Al1 B1 Co1 Cr1 Se6 (P1, #1) by r2SCAN+rVV10 => mass density 5.05 g/cm3, E_hull (compound itself excluded from the hull) 91 meV atom⁻¹, atomisation energy per atom 4.03 eV atom⁻¹, DOS at EF 0.33 per eV per atom
Al1 Ga1 Mn1 Te4 (Pmn2₁, #31) by r2SCAN+rVV10 => mass density 4.99 g/cm3, E_hull (compound itself excluded from the hull) 37 meV atom⁻¹, atomisation energy per atom 3.35 eV atom⁻¹
ZnIrMoS4 (Imm2) by r2SCAN => mass density 6.28 g/cm3, E_hull (compound itself excluded from the hull) 146 meV atom⁻¹, atomisation energy per atom 4.40 eV atom⁻¹
In1 Sb1 (C2/m, #12) by r2SCAN+rVV10 => mass density 5.55 g/cm3, E_hull (compound itself excluded from the hull) 171 meV atom⁻¹, atomisation energy per atom 2.75 eV atom⁻¹, DOS at EF 0.03 per eV per atom [expt.: In1 Sb1 (F-43m): cohesive energy 523 kJ/mol (298 K, enthalpy of atomization at 25 C); In1 Sb1 (cubic, F-43m): density 5.775 g/cm³ (300 K)]
InBrF2 (Cmcm) by r2SCAN+rVV10 => mass density 4.41 g/cm3, E_hull (compound itself excluded from the hull) 72 meV atom⁻¹, atomisation energy per atom 3.63 eV atom⁻¹
tau-boride Co₂₀Al₃B₆ by r2SCAN => mass density 7.83 g/cm3, E_hull (compound itself excluded from the hull) 34 meV atom⁻¹, atomisation energy per atom 5.11 eV atom⁻¹, DOS at EF 0.86 per eV per atom
Ga2ReN3 (Pmc21) by r2SCAN => mass density 9.01 g/cm3, E_hull (compound itself excluded from the hull) 30 meV atom⁻¹, atomisation energy per atom 5.03 eV atom⁻¹, DOS at EF 0.03 per eV per atom
Mn1 N2 Sc1 (P-3m1, #164) by r2SCAN => mass density 5.37 g/cm3, E_hull (compound itself excluded from the hull) 309 meV atom⁻¹, atomisation energy per atom 5.28 eV atom⁻¹